Simulation summary

Task: estimate the r²SCAN result for W on In's site near the interface of amorphous HfO2 on amorphous In3GaZn2O8 (0.7 Å into the amorphous In3GaZn2O8 from interface 2, at a site bonded to 6 O) (remark: one site in one model; one charge is only metastable; the glass itself may hold the carrier; not converged with the cell's size).
Answer: transition level above valence band of amorphous In3GaZn2O8 (+2/+1) 1.41 eV

Q: What does HISS give for N_O with added H near the a-Al$_2$O$_3$/a-In$_3$GaZn$_2$O$_8$ interface (0.1 Å from interface 1 on the amorphous In$_3$GaZn$_2$O$_8$ side) (remark: one site in one model; a metastable level in HSE06; the glass itself may hold the carrier; the passivant doesn't stay bonded at the defect; includes a wider rearrangement of the stack; its depth differs with its charge; the same calculation in HSE06 missed its lab check)?
A: The transition level above valence band of amorphous In3GaZn2O8 (+5/+4) is 2.37 eV.